DFT (r2SCAN) run on tungsten silicide (space group I4/mmm), missing W atom (remark: this method missed its lab check on diffusion in compounds; uses lower magnetic states in which it wasn't relaxed; may not be converged with the cell's size) finished: effective formation energy at 300 °C and exact stoichiometry = 2.01 eV